crystal, space group, case, method, remark, result
hydroxylated (-111) surface of monoclinic HfO2 with 2.3 terminal OH/nm² and 2.3 bridging OH/nm², -, "band of the O-H stretch of OH bonded to Hf (one mode per cell) at the reacting site before the step OH* + MeSO3H → O3SMe* + H2O, cell area 1.3 nm²", GGA-PBEsol, "not checked against measurements; rough, from few k-points", "infrared intensity per cell, sum of the two in-plane polarizations 9.7 km/mol"
Si–N bond cleavage by aqueous OH⁻ in the silicon nitride cluster model Si(NH2)3-NH2, -, "+1 explicit H2O, [etchant] = 1 M, associative route", r2SCAN-D4/SMD//B3LYP-D4, this method missed its lab check; the change with temperature is unreliable; with so few waters the barrier may be far off; ωB97M-V's Si-N barriers are far below those from measured etch rates, "log₁₀(k_TST/s⁻¹) per bond (80 °C, [etchant] = 1 M) 2.6"
YAG (Y3Al5O12), Ia-3d, "Bi on Al's site, on the 16a site with 6 O neighbours at a mean 1.92 Å, in the growth that favours it most, with chemical potentials relative to the elements of 0 eV for Bi and -5.19 eV for Al", r2SCAN with HSE06 band edges, not checked against measurements, formation energy in the +2 charge state with the Fermi level at the valence band maximum -2.51 eV; formation energy in the +1 charge state with the Fermi level at the valence band maximum -0.13 eV; formation energy in the 0 charge state with the Fermi level at the valence band maximum 2.34 eV; defect formation energy at mid-gap 2.34 eV
B4 zinc oxide, -, "Mo substituting for Zn (MoZn), overall spin moment 1 μB when the defect charge is +3, 2 μB when it is +2", r²SCAN, "such barriers missed their lab check, and real ones can be far lower", "classical thermal barrier for hole capture from the 1D configuration-coordinate model, starting charge state +2 0.08 eV"
amorphous Ga-Zn mixed oxide with a molar Ga-to-Zn ratio of 2:1, -, "O atom (bonded to 2 Ga and 2 Zn at 1.86 to 2.24 Å), quenched structure 3, no defects", LAK on r2SCAN geometries, such values missed their lab check; a learned potential made the glass, ¹⁷O QCC (C_Q) 3.23 MHz
"hydroxyl-covered m-ZrO2(-111) with terminal OH at 2.3/nm², bridging OH at 2.3/nm² and H2O at 2.3/nm²", -, "surface O atom (bonded to 3 Zr, and to Hf of the adsorbate; 1.7 Å below the adsorbate-free surface's top heavy atom) beside the adsorbed product of the step O-H* + Hf(NEtMe)4 → O-Hf(NEtMe)3* + HNEtMe, at a coverage of 0.75/nm²", r2SCAN ΔSCF on r2SCAN+rVV10 geometries, "its lab check passed, but had no case like this; the product may have lower forms", "O 1s binding energy (referenced to the vacuum level of the adsorbate-free surface, calibrated to one measured line) 534.50 eV; O 1s binding energy shift relative to the substrate peak -0.01 eV; O 1s CLS in the initial-state approximation, relative to the substrate peak -0.10 eV; final-state contribution to the O 1s core-level shift relative to the substrate peak 0.09 eV"
wurtzite aluminum nitride, -, "Zn substituting for Al (ZnAl), charge +1, spin 1, about Cs symmetry, nucleus: N with 3 Al at 1.91 Å and 1 Zn at 2.15 Å, with the most spin, mean of 2 alike", HSE06, -, isotropic ¹⁴N hfcc 7.37 MHz; ¹⁴N anisotropic hyperfine constant b (A∥ = a + 2b) 13.3 MHz; ¹⁴N NQCC 5.14 MHz; electric field gradient asymmetry parameter 0.05; N↑ − N↓ in the atom's Voronoi cell 0.569 electrons; integrated s spin density inside the atomic PAW sphere 0.013 electrons
hydroxylated hexagonal La2O3(0001) with a surface OH concentration of 10.0 × 10¹⁴ cm⁻², -, "In atom (in C2H6In; bonded to 2 C, and to 2 O of the surface) of the adsorbed product of the step O-H* + InMe3 → O-InMe2* + CH4, at a coverage of 0.83/nm²", HSE06 ΔSCF on r2SCAN+rVV10 geometries, "its lab check passed, but had no case like this; one of several forms of this termination; the surface is metastable, as it has a lower form; its calibration, in a metal, may not carry over; the product may have lower forms; a little less sure, as it converged slowly", "In 3d5/2 binding energy (referenced to the vacuum level of the adsorbate-free surface, calibrated to one measured line) 448.21 eV"